First-principles data

We ran r²SCAN on Ra2P2S6 [P2_1/c, no. 14] and found that its formation energy is -1.4 eV per atom.
When InSnBr3 [Pnma, no. 62] is calculated with r²SCAN, the volume is 35 Å³ per atom.
We ran HSEsol on Li7MgCd4AlGe3O16 [P1, no. 1] and found that its magnetic moment is 0.0 μB per atom.
We ran HSE06 (on a learned potential's structures, which DFT didn't relax again where its forces were small, with any size correction from that potential's own relaxations, and in HSE06's lattice) on tavorite Fe(SO4)F [C2/c, no. 15] and found that its migration barrier for interstitial H in all three directions, by HSE06 is 0.64 eV.
When pyrochlore Y2Ti2O7 is calculated with HSE, the calculated least direct gap is 4.52 eV and the calculated band gap with spin-orbit coupling is 4.50 eV.
We ran the study of doping limits (r2SCAN, against HSE06's band edges) on Ca3BN3 [P4/mmm] and found that its p-type doping limit above the valence-band top is 0.00 eV and its n-type doping limit below the conduction-band bottom is -0.74 eV.
When ZnGa2SnAs2P2 [C2] is calculated with r2SCAN+rVV10, the calculated band gap is 0.9 eV.
We ran r²SCAN on Ti5Nb4Pt6B18 [P-3m1] and found that its volume is 10 Å³ per atom.